Crystal	System	Method	Remark	Permeation barrier (highest point on the lowest-barrier path through the glass, relative to the free gas) [eV]	E<sub>TS</sub> − E<sub>min</sub> for diffusion (TS: highest point of the easiest path through the glass, min: lowest-energy site) [eV]
amorphous SiO2 of low density	one CO2 molecule, at one cell's bottleneck, centred 3.01 Å from the nearest atom of the undisturbed glass, closest contact C to O 3.00 Å	r2SCAN on r2SCAN+rVV10 geometries	not checked against measurements; the glass is a bond-switching model; what the saddle joins is unconfirmed; a lower path may be missing; the top is approximate, as no saddle converged	-0.11	0.10
porous organosilicate glass (SiCOH) with a CH3:Si ratio of 2:3 (Si<sub>27</sub>C<sub>18</sub>O<sub>45</sub>H<sub>54</sub> model)	one CO2 molecule, bottleneck of one cell, d(center–nearest atom) = 2.25 Å in the unperturbed host, guest–host d<sub>min</sub> = 2.63 Å for O···H	rev-vdW-DF2 on r2SCAN+rVV10 geometries	not checked against measurements; the glass is a bond-switching model; the gas only turns or shifts at the saddle; the top is approximate, as no saddle converged	-0.14	0.22